Computed values

Crystal; Space group; System; Method; Binding energy of one added O atom [eV]; Volume that one added O atom takes up [Å³]; Change of the cell's net moment with one O atom added [μB]
BaGe3; P63/mmc; interstitial O; r2SCAN; 2.28; 7.0; 0.00